{"formula": "V_O near the a-Al2O3/a-SiO2 interface", "case": "1.2 Å into the amorphous Al2O3 from interface 1", "xc": "HSE06", "remark": "one site in one model; includes a wider rearrangement of the stack; an unsure charge correction; a lower structure may be missing; this method missed its lab check", "+2/0 trap level above the valence band edge of amorphous Al2O3 [eV]": 3.96}
{"formula": "a Ga vacancy near the interface of Al2O3 on In0.5Ga0.5As(110)", "case": "1.0 Å into the In0.5Ga0.5As from interface 1, the upper (110) face of In0.5Ga0.5As against Al2O3, at a site bonded to 3 As + 1 O", "xc": "HSE06", "remark": "one site in one model; one charge is only metastable; includes a wider rearrangement of the stack; not converged with the cell's size; this method missed its lab check", "-1/-3 trap level above the valence band edge of amorphous Al2O3 [eV]": 5.04, "thermodynamic transition level (-1/-3), energy below the conduction band minimum of amorphous Al2O3 [eV]": 0.40}